Calculated properties

amorphous SiO2 film surface with an areal OH density of 4.1/nm², reaction [C4H10O2Si]H* + Ru(EtCp)2 → [C4H10O2Si]Ru(EtCp)* + EtCpH (Ru(EtCp)2 = bis(ethylcyclopentadienyl)ruthenium) at a full inhibitor layer of butyltrihydroxysilane (bound by Si(nBu)(OH)3 + H* → SiC4H11O2* + H2O; 2.8 per nm²), less one molecule per cell,, surface cell area 1.45 nm², p = 10 Pa
functional: transition-state theory on HSE06-D3(BJ)//r2SCAN+rVV10
remark: not checked against measurements; an unconfirmed saddle; one patch of a glass that a learned potential made; the product can fall back, so it assumes a further step that takes 1 s; the separated products may be too high; the slab has a lower form; with estimated vibrations
log10(net TOF / s⁻¹) at 150 °C, without competing reactions: -20.2
log10(net TOF / s⁻¹) at 250 °C, without competing reactions: -16.3
log10(net TOF / s⁻¹) at 350 °C, without competing reactions: -14.0